First-principles data

formula & space group & system & theory & remark & ionization energy [eV] & experimental value \\
\hline
monoclinic Sc4AlGaN6 (010) & C2/m, no. 12 & 13.8 Å thick layer & r²SCAN & - & 3.42 & - \\
orthorhombic aluminium niobate (010) & Pbcn, no. 60 & 16.9 Å thick layer & HSE & - & 7.89 & - \\
hexagonal boron nitride & P-6m2, no. 187 & 2D sheet, 2L & GGA-PBE & doubtful & 5.87 & - \\
2H-gallium(III) arsenide (11-20) & - & 10.0 Å thick layer & PBE+D4 & - & 5.07 & GaAs (F-43m): ionisation energy = 5.4 eV \\
NaMgF3 & Pnma & (001) surface, 10.7 Å film & r2SCAN+rVV10 & - & 8.42 & - \\
tetragonal neodymium oxytelluride (101) & I4/mmm, no. 139 & 3.8 Å thick layer & GGA-PBEsol & - & 3.03 & - \\
monoclinic Al6P2As3Sb (010) & Cm, no. 8 & 12.1 Å thick layer & r²SCAN & - & 5.48 & - \\
CdCl2-type nickel dichloride & - & 2D sheet, 3L & rev-vdW-DF2 & - & 6.64 & - \\